DFT results

## the gas-phase reaction InH2Cl → InHCl + H
a collision-limit estimate on CCSD(T)//PBE0-D3(BJ) results
remark: not checked against measurements
log₁₀ of the upper-bound high-pressure-limit rate coefficient in s⁻¹ at 200 °C: -15.3
log₁₀ of the upper-bound high-pressure-limit rate coefficient in s⁻¹ at 300 °C: -9.7
log₁₀ of the upper-bound high-pressure-limit rate coefficient in s⁻¹ at 400 °C: -5.7

## the gas-phase reaction Ru(PhEt)(dmbd) → Ru(PhEt) + dmbd, PhEt: ethylbenzene, dmbd: 2,3-dimethylbutadiene
a collision-limit estimate on PBE0-D3(BJ) results
remark: not checked against measurements
log₁₀ of the upper-bound high-pressure-limit rate coefficient in s⁻¹ at 200 °C: -18.0
log₁₀ of the upper-bound high-pressure-limit rate coefficient in s⁻¹ at 300 °C: -11.2
log₁₀ of the upper-bound high-pressure-limit rate coefficient in s⁻¹ at 400 °C: -6.5

## the gas-phase reaction SnMe2(NMe2)2 → SnMe2(NMe2) + NMe2
a collision-limit estimate on PBE0-D3(BJ) results
remark: not checked against measurements
log₁₀ of the upper-bound high-pressure-limit rate coefficient in s⁻¹ at 200 °C: -6.1
log₁₀ of the upper-bound high-pressure-limit rate coefficient in s⁻¹ at 300 °C: -1.5
log₁₀ of the upper-bound high-pressure-limit rate coefficient in s⁻¹ at 400 °C: 1.6

## gas-phase reaction Ta(NEt)(OMe)3 → Ta(NEt)(OMe)2 + OMe
a collision-limit estimate on ωB97M-V//PBE0-D3(BJ) results
remark: not checked against measurements
log₁₀ of the upper-bound high-pressure-limit rate coefficient in s⁻¹ at 200 °C: -31.6
log₁₀ of the upper-bound high-pressure-limit rate coefficient in s⁻¹ at 300 °C: -22.6
log₁₀ of the upper-bound high-pressure-limit rate coefficient in s⁻¹ at 400 °C: -16.3